Simulation summary

Task: estimate the RPBE//r2SCAN+rVV10 result for the reaction Co(Me2amd)2* + 2 H* (on O) → Co vacancy holding 2 H + Co(Me2amd)2(g) (Me2amd = N,N'-dimethylacetamidinate) at a top Co atom (originally bonded to 5 O) on adsorbate-free CoO(100) (1.42 nm² cell) (remark: not checked against measurements; a structure isn't fully relaxed; another spin state is close in energy; crowded by its periodic images; includes a rearrangement of the surface).
Answer: energy change on desorption of the etch product 0.29 eV

Q: What does HSE06-D3(BJ)//r2SCAN+rVV10 give for the reaction Ga(CF3COO)2* + F* → Ga vacancy + GaF(CF3COO)2(g) at a top Ga atom (originally bonded to 5 F) on fivefold site of GaF3(01-12) (2.01 nm² cell) (remark: not checked against measurements; a state may be metastable)?
A: The energy change on desorption of the etch product is 4.73 eV.

Task: estimate the rev-vdW-DF2//r2SCAN+rVV10 result for the reaction Mg(OH)* + F* → Mg vacancy + MgF(OH)(g) at a top Mg atom (originally bonded to 5 F) on (110) surface of MgF2 (1.58 nm² cell) (remark: not checked against measurements).
Answer: energy change on desorption of the etch product 5.54 eV

Task: estimate the RPBE//r2SCAN+rVV10 result for the reaction Sc(tfac)* + 2 F* → Sc vacancy + ScF2(tfac)(g) (tfac = trifluoroacetylacetonate) at a top Sc atom (originally bonded to 5 F) on fivefold site of ScF3(100) (1.62 nm² cell) (remark: not checked against measurements; includes a rearrangement of the surface; the vacancy's form may be peculiar to r2SCAN+rVV10).
Answer: energy change on desorption of the etch product 3.90 eV

Q: What does r2SCAN+rVV10 give for the reaction Mn(C2H5)* + Cl* → Mn vacancy + MnCl(C2H5)(g) at a top Mn atom (originally bonded to 5 Cl) on (10-14) surface of MnCl2 (1.58 nm² cell) (remark: not checked against measurements)?
A: The energy change on desorption of the etch product is 2.28 eV.

Task: estimate the ωB97M-V//r2SCAN+rVV10 result for the reaction ZrCl2* + 2 F* → Zr vacancy + ZrF2Cl2(g) at a top Zr atom (originally bonded to 6 F; already out on the surface, 6.4 Å from its lattice site) on F-terminated m-ZrO2(-111) (18.0 F nm⁻²) (in a rebuilt form of the surface, 1.33 nm² cell) (remark: not checked against measurements; the surface has many rebuilt forms, and lower ones may exist; the surface is metastable, as it has a lower form).
Answer: energy change on desorption of the etch product 2.48 eV

Q: What does RPBE//r2SCAN+rVV10 give for the reaction La(NMe3)* + 3 Cl* → La vacancy + LaCl3(NMe3)(g) at a top La atom (originally bonded to 8 Cl) on (10-10) surface of LaCl3 (1.96 nm² cell) (remark: not checked against measurements)?
A: The energy change on desorption of the etch product is 1.37 eV.

Task: estimate the RPBE//r2SCAN+rVV10 result for the reaction Al(CF3COO)3* → Al(CF3COO)3(g) at the added Al atom (originally bonded to 5 F) on defective α-AlF3(01-12) surface with one AlF3 added as an ad-unit (1.92 nm² cell) (remark: not checked against measurements; a state may be metastable).
Answer: energy change on desorption of the etch product 1.08 eV

Q: What does ωB97M-V//r2SCAN+rVV10 give for the reaction ZrH3* + F* → Zr vacancy + ZrH3F(g) at a top Zr atom (originally bonded to 6 F) on amorphous-phase ZrF4 (1.39 nm² cell) (remark: not checked against measurements; one site of one small amorphous model)?
A: The energy change on desorption of the etch product is 3.73 eV.

Q: What does RPBE//r2SCAN+rVV10 give for the reaction In(dmae)2* + F* → In vacancy + InF(dmae)2(g) (dmae = 2-dimethylaminoethoxide) at a top In atom (originally bonded to 6 F) on (01-12) surface of InF3 (1.17 nm² cell) (remark: not checked against measurements)?
A: The energy change on desorption of the etch product is 1.83 eV.

Q: What does r2SCAN+rVV10 give for the reaction HfH2* + 2 F* → Hf vacancy + HfH2F2(g) at a top Hf atom (originally bonded to 6 F) on amorphous HfOF2 (1.39 nm² cell) (remark: not checked against measurements; one site of one small amorphous model)?
A: The energy change on desorption of the etch product is 3.08 eV.

Q: What does r2SCAN+rVV10 give for the reaction ZrI3* + F* → ZrFI3(g) at the added Zr atom (originally bonded to 6 F) on β-ZrF4(100) with one extra ZrF4 unit (1.54 nm² cell) (remark: not checked against measurements)?
A: The energy change on desorption of the etch product is 1.76 eV.